- PdNiSi<sub>2</sub> in No. 26: PET-OMat-S (machine-learned potential) energy of formation -0.5 eV per atom
- Sc<sub>2</sub>GaN<sub>3</sub> in No. 164: PBEsol energy of formation -1.4 eV per atom
- TaMoS<sub>4</sub> in No. 59: r²SCAN+rVV10 energy of formation -1.2 eV per atom
- cubic potassium antimonide: PBE (remark: doubtful: it includes the strain energy of another functional's geometry) energy of formation -0.4 eV per atom [measured: K3Sb (phase not stated): formation enthalpy = -188.4 kJ/mol]